First-principles data

Compound & Symmetry & System & Method & Remark & Result & observed \\
\hline
HfS₂ (hafnium disulfide) & I4̄2d, tetragonal & - & PBE0@PBE & - & calculated band gap Eg 4.24 eV & HfS2 (C6): band gap 1.96 eV (indirect) \\
3R-silver indium oxide & - & point defect Cl_O, site fraction 1/14 & DFT (PBEsol) & - & lattice constant a 3.318 Å; unit-cell parameter c 19.26 Å; mean distance between the dopant and its 4 nearest neighbours 2.535 Å; relative variation of the volume per atom 4.426 % & - \\
(100)-oriented ordered W₀.₈Mo₀.₂ surface & C2/m, monoclinic & 12.9 Å slab & DFT-LDA & - & DOS near EF (about ±0.2 eV) 0.728 states/eV per atom & - \\
(100)-oriented orthorhombic platinum monogermanide surface & - & 11.4 Å slab & r2SCAN meta-GGA & - & work function Φ 4.93 eV & - \\
hafnium niobium tantalum silicide (HfNbTa₄Si₁₂) & I222, orthorhombic & - & SevenNet-l3i5 (machine-learned potential) & - & volume per atom 14.9 Å³/atom & - \\
MoNbS4 & - & sheet & DFT-LDA & - & work function Φ 6.25 eV & - \\
orthorhombic SiS2 & Ibam & Sn substituting for Si, 1 in 16 & DFT-LDA & doubtful: it includes the strain energy of another functional's geometry & substitutional energy 1.56 eV & - \\
PbSiC₂ & P3m1, trigonal & - & r2SCAN meta-GGA & - & calculated energy gap between occupied and unoccupied states 0.190 eV & - \\